First-principles data

Calculations on zirconium incorporated on the magnesium sublattice in magnesium oxide in Fm-3m with HSE06 yield a highest stable charge state of 2 e and a lowest value of q among the stable charge states of 0.00 e.

With LAK + defect scattering theory, we obtain for an interstitial molybdenum atom in cobalt disilicide in Fm-3m (remark: not checked against measurements) a residual resistivity per atomic percent in the dilute limit of 15.1 μΩ cm per at.%.

Calculations on an N atom (in C11H24N3Zr; bonded to 2 C and Zr; N-C 1.44 Å, N-Zr 2.08 Å) of reacted ZrCp(NMe2)3 (turned into C11H24N3Zr (with H from the slab, on O)) on OH-terminated amorphous SiO2 (4.1 OH nm⁻²) (coverage 0.69 per nm²) with PBEsol ΔSCF on r2SCAN+rVV10 geometries (remark: not checked against measurements; one small patch, and a learned potential made the glass; the surface is metastable, as it has a lower form; other products may be lower) yield a N 1s BE shift vs. N bonded to 2 C and Zr in ZrCp(NMe2)3(g) of -0.56 eV.

Calculations on tetragonal (P42/nmc) ZrO2 co-doped with Al on 3.12% and Y on 3.12% of the cation sites, with compensating vacancies on 1.56% of the O sites (stress-free, one quasi-random Zr30AlYO63 cell) with PBEsol (remark: the same calculation in r2SCAN+rVV10 missed its lab check) yield a tr(ε^S)/3 (static, relative) of 44.0, a smallest principal value of εr^S (static) of 21.3, a median principal value of the static relative permittivity tensor, constant strain of 53.0 and a highest principal static relative permittivity at constant strain of 57.8.

With optB88-vdW//rev-vdW-DF2, we obtain for bond scission in Mo(HCl)NCl* to give MoNCl* and HCl* on a β-Mo2N(001) slab terminated by Mo and N atoms (remark: the same calculation in rev-vdW-DF2 missed its lab check) an Ea from the adsorbed reactant of 0.35 eV.

With a collision-limit estimate on ωB97M(2)//PBE0-D3(BJ), we obtain for the gas-phase reaction WCl5(OiPr) → WCl5 + OiPr (remark: not checked against measurements; spin-orbit coupling is treated only roughly) a log10(k∞,max/s⁻¹) at 200 °C of -13.3, a log10(k∞,max/s⁻¹) at 300 °C of -7.6 and a log10(k∞,max/s⁻¹) at 400 °C of -3.6.

With HSE06 on r2SCAN geometries, we obtain for an In atom (bonded to 5 O; to 6 O without the defect; 3.97 Å from the defect) at an O vacancy (charge +2; the missing O was bonded to 1 In and 3 Ga; nearest metals In at 2.0 Å, Ga at 2.3 Å, Ga at 2.5 Å, Ga at 2.6 Å and Ga at 2.9 Å) in In-Ga-O in the amorphous phase (In:Ga at. ratio 1:1) (remark: such values missed their lab check, which had only other elements; a learned potential made the glass) a quadrupole coupling constant C_Q of ¹¹⁵In of 263 MHz.

With HSE06, we obtain for Ge substituting for Zn, with H added, near the a-Al2O3/a-InGaZn4O7 interface (2.3 Å into the amorphous InGaZn4O7 from interface 1) (remark: one site in one model; shallow levels aren't counted; includes a wider rearrangement of the stack; its depth differs with its charge) a stable charge state q at EF = EV (amorphous InGaZn4O7) of 3 e and an equilibrium charge state at EF = EC in a-InGaZn4O7 of 1 e.

Calculations on the reaction Si3H8(g) + H* → SiH3* + Si2H6(g) (exchange with a surface group; the molecule's Si atom gives one of its own H atoms to the leaving group, and takes the surface's) at a surface Ge atom on H-covered Ge(001)-2×1 (2.56 nm² cell) with transition-state theory on rev-vdW-DF2//r2SCAN+rVV10 (remark: not checked against measurements; a higher saddle may lie on the way) yield a log10 r (r in s⁻¹ per free site), from the gas phase at 1 Torr and 300 °C of -10.6, a log10 r (r in s⁻¹ per free site), from the gas phase at 1 Torr and 400 °C of -8.9, a log10 r (r in s⁻¹ per free site), from the gas phase at 1 Torr and 500 °C of -7.5, a log₁₀ of the first-order rate constant for reaction from the adsorbed state, in s⁻¹, at 300 °C of -2.0, a log₁₀ of the first-order rate constant for reaction from the adsorbed state, in s⁻¹, at 400 °C of 0.2 and a log₁₀ of the first-order rate constant for reaction from the adsorbed state, in s⁻¹, at 500 °C of 1.8.

Calculations on interstitial Cu in rutile SnO2 in P42/mnm with HSE06 + a hydrogenic model with r2SCAN's band mass (remark: a lower state may be missing; less sure for a partly filled d or f shell; the host's gap may be too narrow; this method missed its lab check) yield an E(+/0) - E_VBM of 2.84 eV and an E_CBM - E(+/0) of 0.03 eV.

Calculations on a •N=Si2 center near the interface of Si3N4 on Si(001) (0.4 Å into the Si from interface 1, total charge 0, reaction: N• + H2 → N-H + H) with RPBE (remark: one path at one site in one model; the released atom ends up bonded, not free; the reactants have a lower arrangement; not checked against measurements) yield an initial-state energy relative to the isolated neutral dangling bond and gas-phase H2 of 1.09 eV.

With r2SCAN+rVV10, we obtain for the reaction Ru(EtCp)(NC4H4) → RuC11H13N(H)* (in which the surface's O-H bond parts, with what it took from the surface in brackets; Ru(EtCp)(NC4H4) = (ethylcyclopentadienyl)(pyrrolyl)ruthenium) on a-WO3 with 4.1 OH/nm² (W native oxide model) (1.46 nm² cell) (remark: not checked against measurements; one patch of a glass that a learned potential made) a reaction energy to the adsorbed products, relative to the separated reactants of -1.55 eV.